Calculations on H2 adsorbed on a full inhibitor layer of pivalic acid (bound by tBuCOOH → C5H9O2* + ½ H2; 3.4 per nm²) on clean copper (111) surface (cell footprint 1.48 nm²) with transition-state theory on r2SCAN+rVV10 (remark: this method missed its lab check on layers' densities and losses) yield an Arrhenius activation energy for molecular desorption (250 °C) of 0.14 eV, a lg(A/s⁻¹) for desorption of the undissociated molecule, T = 250 °C of 14.4, a log10 of the molecular desorption rate constant in s⁻¹ at 150 °C of 12.6 and a log10 of the molecular desorption rate constant in s⁻¹ at 250 °C of 13.0.
Calculations on MoCl5 adsorbed on a full inhibitor layer of (dimethylamino)trimethylsilane (bound by SiMe3(NMe2) → SiC4H12N* + CH3*; 0.9 per nm²) on bare amorphous Al2O3 surface (cell footprint 1.11 nm²) with transition-state theory on r2SCAN+rVV10 (remark: not checked against measurements; one patch of a glass that a learned potential made; with estimated vibrations) yield an Arrhenius activation energy for molecular desorption (400 °C) of 1.25 eV, a lg(A/s⁻¹) for desorption of the undissociated molecule, T = 400 °C of 18.0, a log10 of the molecular desorption rate constant in s⁻¹ at 250 °C of 5.9, a log10 of the molecular desorption rate constant in s⁻¹ at 400 °C of 8.6 and a log10 of the molecular desorption rate constant in s⁻¹ at 550 °C of 10.3.
Calculations on (cyclopentadienyl)trimethoxohafnium adsorbed on amorphous Ta2O5 film surface with an areal OH density of 4.7/nm² (cell footprint 1.27 nm²) with transition-state theory on r2SCAN+rVV10 (remark: not checked against measurements; includes a rearrangement of the surface; one patch of a glass that a learned potential made; the slab has a lower form) yield an Arrhenius activation energy for molecular desorption (250 °C) of 2.22 eV, a lg(A/s⁻¹) for desorption of the undissociated molecule, T = 250 °C of 24.5, a log10 of the molecular desorption rate constant in s⁻¹ at 150 °C of -2.0, a log10 of the molecular desorption rate constant in s⁻¹ at 250 °C of 3.1, a log10 of the molecular desorption rate constant in s⁻¹ at 350 °C of 6.5 and a log10 of the molecular desorption rate constant in s⁻¹ at 450 °C of 9.0.
Calculations on tetrakis(dimethylamido)zirconium adsorbed on a-Si3N4 with 4.3 NH2/nm² and 4.3 NH/nm² (cell footprint 1.16 nm²) with transition-state theory on ωB97M-V//r2SCAN+rVV10 (remark: not checked against measurements; one patch of a glass that a learned potential made; the slab has a lower form) yield an Arrhenius activation energy for molecular desorption (250 °C) of 1.21 eV, a log10 of the molecular desorption rate constant in s⁻¹ at 150 °C of 6.5, a log10 of the molecular desorption rate constant in s⁻¹ at 250 °C of 9.2, a log10 of the molecular desorption rate constant in s⁻¹ at 350 °C of 11.1 and a log10 of the molecular desorption rate constant in s⁻¹ at 450 °C of 12.4.
Calculations on tetrakis(dimethylamido)hafnium adsorbed on a full inhibitor layer of iodoethane (bound by EtI → C2H4* + I* + ½ H2; 2.5 per nm²) on clean ruthenium (0001) surface (cell footprint 1.57 nm²) with transition-state theory on optB88-vdW//r2SCAN+rVV10 (remark: not checked against measurements; with estimated vibrations) yield an Arrhenius activation energy for molecular desorption (250 °C) of 0.96 eV, a log10 of the molecular desorption rate constant in s⁻¹ at 150 °C of 7.6, a log10 of the molecular desorption rate constant in s⁻¹ at 250 °C of 9.8 and a log10 of the molecular desorption rate constant in s⁻¹ at 350 °C of 11.3.
Calculations on MoCl5 adsorbed on a full inhibitor layer of HCOOH (bound by HCOOH → CHO2* + ½ H2; 7.4 per nm²), less one molecule per cell, on clean tungsten (110) surface (cell footprint 1.48 nm²) with transition-state theory on optB88-vdW//r2SCAN+rVV10 (remark: not checked against measurements; with estimated vibrations) yield an Arrhenius activation energy for molecular desorption (400 °C) of 1.89 eV, a log10 of the molecular desorption rate constant in s⁻¹ at 250 °C of 0.4, a log10 of the molecular desorption rate constant in s⁻¹ at 400 °C of 4.5 and a log10 of the molecular desorption rate constant in s⁻¹ at 550 °C of 7.1.
Calculations on pivalic acid adsorbed on clean molybdenum (110) surface (cell footprint 1.12 nm²) with transition-state theory on r2SCAN+rVV10 yield an Arrhenius activation energy for molecular desorption (250 °C) of 2.15 eV, a lg(A/s⁻¹) for desorption of the undissociated molecule, T = 250 °C of 18.6, a log10 of the molecular desorption rate constant in s⁻¹ at 150 °C of -7.0, a log10 of the molecular desorption rate constant in s⁻¹ at 250 °C of -2.1, a log10 of the molecular desorption rate constant in s⁻¹ at 350 °C of 1.2 and a log10 of the molecular desorption rate constant in s⁻¹ at 450 °C of 3.6.
Calculations on tricarbonyl(trimethylenemethane)ruthenium adsorbed on a full inhibitor layer of acetylacetone (enol) (bound by Hacac + OH* → C5H7O2* + H2O; 2.0 per nm²) on amorphous TiO2 film surface with an areal OH density of 4.1/nm² (cell footprint 1.46 nm²) with transition-state theory on ωB97M-V//r2SCAN+rVV10 (remark: not checked against measurements; one patch of a glass that a learned potential made; with estimated vibrations) yield an Arrhenius activation energy for molecular desorption (250 °C) of 0.77 eV, a log10 of the molecular desorption rate constant in s⁻¹ at 150 °C of 8.4, a log10 of the molecular desorption rate constant in s⁻¹ at 250 °C of 10.1 and a log10 of the molecular desorption rate constant in s⁻¹ at 350 °C of 11.3.
With transition-state theory on ωB97M-V//r2SCAN+rVV10, we obtain for Mo(CO)6 adsorbed on a full inhibitor layer of (dimethylamino)trimethylsilane (bound by SiMe3(NMe2) + H* → SiC3H9* + C2H7N; 2.8 per nm²) on amorphous SiO2 film surface with an areal OH density of 4.1/nm² (cell footprint 1.45 nm²) (remark: not checked against measurements; one patch of a glass that a learned potential made; the slab has a lower form; with estimated vibrations) an Arrhenius activation energy for molecular desorption (250 °C) of 0.48 eV, a log10 of the molecular desorption rate constant in s⁻¹ at 150 °C of 10.6, a log10 of the molecular desorption rate constant in s⁻¹ at 250 °C of 11.8 and a log10 of the molecular desorption rate constant in s⁻¹ at 350 °C of 12.5.
Calculations on trimethoxy(propyl)silane adsorbed on hydroxylated monoclinic ZrO2(-111) facet bearing 4.5 bridging OH groups per square nanometer (cell footprint 1.33 nm²) with transition-state theory on ωB97M-V//r2SCAN+rVV10 (remark: not checked against measurements; includes a rearrangement of the surface) yield an Arrhenius activation energy for molecular desorption (250 °C) of 2.25 eV, a log10 of the molecular desorption rate constant in s⁻¹ at 150 °C of -3.2, a log10 of the molecular desorption rate constant in s⁻¹ at 250 °C of 1.9, a log10 of the molecular desorption rate constant in s⁻¹ at 350 °C of 5.4 and a log10 of the molecular desorption rate constant in s⁻¹ at 450 °C of 7.9.
Calculations on tricarbonyl(1,3-cyclohexadiene)ruthenium adsorbed on amorphous HfO2 film surface with an areal OH density of 6.7/nm² (cell footprint 1.19 nm²) with transition-state theory on rev-vdW-DF2//r2SCAN+rVV10 (remark: not checked against measurements; one patch of a glass that a learned potential made) yield an Arrhenius activation energy for molecular desorption (250 °C) of 0.73 eV, a log10 of the molecular desorption rate constant in s⁻¹ at 150 °C of 9.2, a log10 of the molecular desorption rate constant in s⁻¹ at 250 °C of 10.9, a log10 of the molecular desorption rate constant in s⁻¹ at 350 °C of 12.0 and a log10 of the molecular desorption rate constant in s⁻¹ at 450 °C of 12.8.
With transition-state theory on rev-vdW-DF2//r2SCAN+rVV10, we obtain for RuO4 adsorbed on clean iridium (111) surface (cell footprint 1.02 nm²) (remark: this method missed its lab check on desorption; a lower, reacted state exists) an Arrhenius activation energy for molecular desorption (250 °C) of 2.73 eV, a log10 of the molecular desorption rate constant in s⁻¹ at 150 °C of -15.1, a log10 of the molecular desorption rate constant in s⁻¹ at 250 °C of -8.9, a log10 of the molecular desorption rate constant in s⁻¹ at 350 °C of -4.7 and a log10 of the molecular desorption rate constant in s⁻¹ at 450 °C of -1.6.
With transition-state theory on optB88-vdW//r2SCAN+rVV10, we obtain for bis(ethylcyclopentadienyl)ruthenium adsorbed on a full inhibitor layer of butanal (bound by butanal → C4H7O* + ½ H2; 5.6 per nm²), less one molecule per cell, on clean TiN(100) surface (cell footprint 1.78 nm²) (remark: not checked against measurements; with estimated vibrations) an Arrhenius activation energy for molecular desorption (250 °C) of 0.73 eV, a log10 of the molecular desorption rate constant in s⁻¹ at 150 °C of 9.5, a log10 of the molecular desorption rate constant in s⁻¹ at 250 °C of 11.2 and a log10 of the molecular desorption rate constant in s⁻¹ at 350 °C of 12.3.
With transition-state theory on rev-vdW-DF2//r2SCAN+rVV10, we obtain for aniline adsorbed on amorphous Si2N2O with 1.7 NH2, 3.4 OH and 3.4 NH per nm² (1.18 nm² cell) (remark: not checked against measurements; one patch of a glass that a learned potential made; the slab has a lower form) an Arrhenius activation energy for molecular desorption (250 °C) of 0.64 eV, a log10 of the molecular desorption rate constant in s⁻¹ at 150 °C of 9.6, a log10 of the molecular desorption rate constant in s⁻¹ at 250 °C of 11.0, a log10 of the molecular desorption rate constant in s⁻¹ at 350 °C of 12.0 and a log10 of the molecular desorption rate constant in s⁻¹ at 450 °C of 12.7.
With transition-state theory on HSE06-D3(BJ)//r2SCAN+rVV10, we obtain for tetrakis(dimethylamido)hafnium adsorbed on a full inhibitor layer of aniline (bound by aniline + OH* → C6H6N* + H2O; 4.3 per nm²) on amorphous InGaZnO4 with 6.9 OH per nm² (1.16 nm² cell) (remark: not checked against measurements; one patch of a glass that a learned potential made; the slab has a lower form; with estimated vibrations) an Arrhenius activation energy for molecular desorption (250 °C) of 0.75 eV, a log10 of the molecular desorption rate constant in s⁻¹ at 150 °C of 10.2, a log10 of the molecular desorption rate constant in s⁻¹ at 250 °C of 11.9 and a log10 of the molecular desorption rate constant in s⁻¹ at 350 °C of 13.0.
Calculations on HfCl4 adsorbed on a full inhibitor layer of bis(dimethylamino)dimethylsilane (bound by SiMe2(NMe2)2 → SiC6H17N2* + ½ H2; 1.2 per nm²), less one molecule per cell, on clean platinum (111) surface (cell footprint 1.67 nm²) with transition-state theory on rev-vdW-DF2//r2SCAN+rVV10 (remark: not checked against measurements; a better pose may have been missed; with estimated vibrations) yield an Arrhenius activation energy for molecular desorption (250 °C) of 1.92 eV, a log10 of the molecular desorption rate constant in s⁻¹ at 150 °C of -5.7, a log10 of the molecular desorption rate constant in s⁻¹ at 250 °C of -1.3 and a log10 of the molecular desorption rate constant in s⁻¹ at 350 °C of 1.7.
Calculations on acetic acid adsorbed on native oxide of tungsten, modeled as amorphous WO3 with 4.1 OH per nm² (cell footprint 1.46 nm²) with transition-state theory on rev-vdW-DF2//r2SCAN+rVV10 (remark: not checked against measurements; one patch of a glass that a learned potential made) yield an Arrhenius activation energy for molecular desorption (250 °C) of 0.94 eV, a log10 of the molecular desorption rate constant in s⁻¹ at 150 °C of 6.4, a log10 of the molecular desorption rate constant in s⁻¹ at 250 °C of 8.6, a log10 of the molecular desorption rate constant in s⁻¹ at 350 °C of 10.0 and a log10 of the molecular desorption rate constant in s⁻¹ at 450 °C of 11.1.
Calculations on MoCl5 adsorbed on a full inhibitor layer of ethanol (bound by EtOH + OH* → C2H5O* + H2O; 5.6 per nm²), less one molecule per cell, on native copper oxide modeled as Cu2O(100) with 5.6 bridging OH nm⁻² (cell footprint 1.43 nm²) with transition-state theory on rev-vdW-DF2//r2SCAN+rVV10 (remark: not checked against measurements; with estimated vibrations) yield an Arrhenius activation energy for molecular desorption (400 °C) of 1.05 eV, a log10 of the molecular desorption rate constant in s⁻¹ at 250 °C of 7.3, a log10 of the molecular desorption rate constant in s⁻¹ at 400 °C of 9.6 and a log10 of the molecular desorption rate constant in s⁻¹ at 550 °C of 11.0.
With transition-state theory on rev-vdW-DF2//r2SCAN+rVV10, we obtain for tetrakis(ethylmethylamido)hafnium adsorbed on NH2/NH3-terminated AlN(0001), with NH2 on 3/4 and NH3 on 1/4 of the topmost Al atoms (cell footprint 1.00 nm²) (remark: not checked against measurements; crowded by its periodic images; the polar slab has an unscreened field) an Arrhenius activation energy for molecular desorption (250 °C) of 0.78 eV, a log10 of the molecular desorption rate constant in s⁻¹ at 150 °C of 10.6 and a log10 of the molecular desorption rate constant in s⁻¹ at 250 °C of 12.4.